Computed values

La$_6$SiP$_2$S$_3$ [C2/m], neutral P antisite on the S site (site 1 of 2), 36-site supercell / r²SCAN / average nearest-neighbor outward relaxation at the defect site: -0.026 angstrom / largest displacement of a host atom: 0.029 angstrom
HfTeSe$_4$ [C2/m], two-dimensional structure, 3 ML / LDA / direction-averaged hole mass m$_h$ (harmonic mean): 0.175 m_e
AgCuAl$_2$Se$_4$ [I-42m], (100)-oriented surface, t$_{film}$ = 5.6 Å / r²SCAN / specific surface energy: 0.92 J/m²
BaY2S3 [P-3m1] / MACE-MPA-0 (machine-learned potential) / average volume per atom: 24.7 Å³ per atom
Ti$_3$Pt$_5$ [P4/mmm], neutral missing Pt atom (next to 2 Pt and 8 Ti), 32-site supercell / HSE06 / N(E) within ~0.4 eV of E$_F$: 0.370 states/eV per atom
SnZn$_2$HgS$_4$ [P-42m] / HSE06 / calculated VBM–CBM gap: 0.62 eV
BaMgGa$_3$, slab model of the (100) surface, t ≈ 14 Å, outermost Ga atoms replaced with Al / PBEsol / work function φ: 3.52 eV
InNbO4 [P2/c], Zr substituting for In, 1 in 4 / HISS (remark: doubtful) / total magnetic moment per cell: 1 Bohr magnetons
ordered Cd$_{0.125}$Zn$_{0.875}$S$_{0.75}$Se$_{0.25}$ [P3m1], neutral missing Zn atom (site 4 of 7), 48-site supercell / LDA (remark: doubtful: the moment doesn't fit the electron count, so bands are partly filled on this k-mesh) / total magnetic moment per cell: 0.736 Bohr magnetons / largest local magnetic moment (spin contribution): 0.119 Bohr magnetons
LaGaN2 [P3121] / SOGGA / enthalpy of formation: -1.01 eV/atom
BaTiV$_2$O$_8$ [P-3m1] / r²SCAN / unit-cell parameter a: 5.505 angstrom / c: 7.117 angstrom
VF3 [Pnma], (001) surface, 7.8 Å film / GAM / N(E) within ~0.2 eV of E$_F$: 0.469 states/eV per atom / spin polarization ratio near the Fermi energy: 100 % / largest local magnetic moment (spin contribution): 2.270 Bohr magnetons
Nb$_5$S$_2$ [I4/mmm] / PBEsol / minimum optical phonon frequency ω$_{min}$ at the Γ point (imaginary modes negative): 59.83 cm^-1
NiAuSnBi [P3m1], (11-20) surface, 8.4 Å film / MACE-MPA-0 (machine-learned potential) / specific surface energy: 0.63 J/m²
Ba2Pb [Pnma] / SG4 / calculated VBM–CBM gap: 0.00 eV
Ag2Al [P4/nmm] / r²SCAN / average volume per atom: 16.8 Å³ per atom